Simulation summary

compound	space group	functional	result
Sr₂Fe₃O₈	P1̄	DFT-r2SCAN	heat of formation -2.06 eV atom⁻¹
orthorhombic Sr2Ge	Pnma	DFT-HSE06	theoretical band gap Eg 0.78 eV